Calculated properties

Task: estimate the r2SCAN+U result for Na2Co(AsO4)(CO3) (P21/m).
Answer: sodium electric field gradient (V_zz) 1.35 ×10²¹ V/m², Na quadrupolar asymmetry parameter η_Q 0.49, magnitude of the Na quadrupole coupling constant 3.40 MHz, highest Na NQR frequency 1.77 MHz, cobalt electric field gradient (V_zz) -1.75 ×10²¹ V/m² and Co quadrupolar asymmetry parameter η_Q 0.04

Q: What does HSE06 hybrid DFT give for monoclinic MnNiO6Sm2 (P21/c, monoclinic) (remark: 4f levels left out)?
A: The calculated minimum direct energy gap is 3.34 eV.

Q: What does r2SCAN meta-GGA give for orthorhombic AuCu4Ga2 (Immm, orthorhombic)?
A: The width of the hyperbolic frequency range is 0.00 eV and the interband ε_2 averaged over 800–2500 nm is 32.

Task: estimate the r2SCAN+U result for V3O4F2 (Pmn21).
Answer: depth of the other spin channel's band edge below the valence band maximum 2.36 eV and fully spin-polarised energy range at the bottom of the conduction band 1.26 eV

Task: estimate the r2SCAN+rVV10 shifted to the HSE06 gap result for monoclinic C6H5N5 (Cc, monoclinic).
Answer: n (λ = 589 nm, E at 29° to a) 1.53, refractive index along the b axis at 589 nm 2.12 and index of refraction at 589 nm for light polarized 33° from the c-axis 2.16

Q: What does r2SCAN meta-GGA give for tetragonal Ag3Al4Ca2Ga (P-4m2, tetragonal)?
A: The imaginary dielectric function ε_2 (interband only) at 0.5 eV is 97, the imaginary dielectric function ε_2 (interband only) at 0.75 eV is 38, the imaginary dielectric function ε_2 (interband only) at 1 eV is 20, the imaginary dielectric function ε_2 (interband only) at 1.25 eV is 14, the imaginary dielectric function ε_2 (interband only) at 1.5 eV is 15 and the imaginary dielectric function ε_2 (interband only) at 2 eV is 16.

Q: What does r2SCAN+rVV10 shifted to the HSE06 gap give for tetragonal HgNa2S4Si (I-4, tetragonal)?
A: The direct optical absorption onset E_onset at 1 μm⁻¹ is 3.60 eV, the calculated absorption onset relative to the band gap is 0.34 eV, the direct optical absorption onset E_onset at 10 μm⁻¹ is 3.94 eV, the coefficient of direct absorption for 589 nm light is 0.00 per μm and the ideal solar conversion efficiency of a 0.5 micron thick PV cell without phonon-assisted absorption is 0.8 %.

Q: What does r2SCAN with spin–orbit coupling give for Cs2NaMnF6 (I4/mmm)?
A: The magnetic anisotropy constant K is 0.69 MJ/m³, the magnetic anisotropy energy (MAE) is 0.72 meV per magnetic atom, the anisotropy field B_a is 6.2 T, the κ (magnetic hardness) is 3.33, the theoretical (BH)_max is 16 kJ/m³ and the spin magnetisation is 0.28 T.

Task: estimate the r2SCAN meta-GGA result for tetragonal AgRuZr2 (P4/mmm, tetragonal).
Answer: cell volume per atom 19 Å³ per atom

Q: What does r2SCAN+U give for monoclinic chromium vanadate (P21, monoclinic)?
A: The depth of the other spin channel's band edge below the valence band maximum is 0.97 eV and the fully spin-polarised energy range at the bottom of the conduction band is 0.19 eV.

Q: What does r2SCAN meta-GGA give for monoclinic strontium bromate (Cc, monoclinic)?
A: The enthalpy of formation is -0.7 eV atom⁻¹.

Q: What does r2SCAN meta-GGA give for hexagonal GeRhZr (P-62m, hexagonal)?
A: The resistivity × MFP, worst axis is 298 ×10⁻¹⁶ Ω m².

Task: estimate the r2SCAN meta-GGA result for monoclinic N2Zr5 (C2/c, monoclinic).
Answer: modulus of rigidity 74.1 GPa, elastic modulus (E) 192 GPa, Poisson's ratio ν 0.29, crystallographic density D_x 6.62 g/cm³, bulk modulus 153 GPa and A^U 0.70

Task: estimate the r2SCAN meta-GGA result for hexagonal AgBCaNi3 (P6/mmm, hexagonal).
Answer: imaginary dielectric function ε_2 (interband only) at 3 eV 9.9 and imaginary dielectric function ε_2 (interband only) at 5 eV 5.4

Q: What does r2SCAN+U give for monoclinic CaMn4O8 (C2/m, monoclinic)?
A: The depth of the other spin channel's band edge below the valence band maximum is 1.53 eV and the fully spin-polarised energy range at the bottom of the conduction band is 0.62 eV.

Task: estimate the r2SCAN meta-GGA result for V2Rh2C (R-3m) (remark: metallic, and in good metals electrons carry most of the heat).
Answer: B/G 2.01, longitudinal sound velocity v_L 6.79 km s⁻¹, transverse sound velocity 3.71 km s⁻¹, average acoustic velocity 4.14 km s⁻¹, θ_D 541 K and κ_L,min 1.5 W/(m·K)

Q: What does r2SCAN meta-GGA give for MgPtSbO6 (P-31c)?
A: The μ_0M is 0.11 T and the electron spin polarisation at ε_F is -81 %.

Task: estimate the r2SCAN meta-GGA result for cubic CuPtRuTa (F-43m, cubic).
Answer: calculated E_g (with SOC) 0.00 eV

Q: What does r2SCAN meta-GGA give for Fe2AlGe (P4/mmm)?
A: The largest magnetic moment from the spin density integrated over an atomic sphere is 1.91 μ_B, the average spin splitting within 1 eV below the valence band maximum is 0.130 eV and the splitting between spin-up and spin-down bands averaged over the bottom 1 eV of empty states is 0.18 eV.

Q: What does HSE06 hybrid DFT give for monoclinic Cl8FTc2 (C2/m, monoclinic)?
A: The calculated bandgap energy is 0.1 eV.

Q: What does r2SCAN+rVV10 give for monoclinic Hg3SSe2 (Cc, monoclinic)?
A: The B/G is 4.41, the longitudinal sound velocity v_L is 3.04 km s⁻¹, the transverse sound velocity is 1.27 km s⁻¹, the average acoustic velocity is 1.43 km s⁻¹, the θ_D is 141 K and the κ_L,min is 0.34 W/(m·K).

Q: What does r2SCAN meta-GGA give for Cu7GaSi2 (I4/mmm)?
A: The resistivity × MFP, worst axis is 21.1 ×10⁻¹⁶ Ω m².

Q: What does r2SCAN meta-GGA give for CeMgN2 (Pnma)?
A: The electron density-of-states effective mass is 12 m_e, the conduction-band effective DOS at 300 K is 9.9e+20 per cm³, the energy separation between the two lowest conduction bands is 0.00 eV, the hole eff. mass is 1.5 m_e, the effective hole mass for density of states calculations is 4.5 m_e and the valence-band effective DOS at 300 K is 2.4e+20 per cm³.

Task: estimate the r2SCAN meta-GGA result for Ag4GeP10 (R3m).
Answer: 4d orbital population per Ag atom (occupied states) 9.8, band center ε_4d − E_F of occupied Ag states -4.75 eV, 4s orbital population per Ge atom (occupied states) 1.7, band center ε_4s − E_F of occupied Ge states -8.50 eV, 4p orbital population per Ge atom (occupied states) 2.4 and band center ε_4p − E_F of occupied Ge states -3.85 eV